First-principles data

We ran EAM (force field) on PtCu6 (R-3m) ((0001) in-plane biaxial strain of -3%) and found that its volume is 11.7 Å³ per atom.
We ran PBEsol on CoNi7Ge4Si4 (Pm) and found that its density of states within about 0.4 eV of the Fermi level is 0.299 states/eV per atom.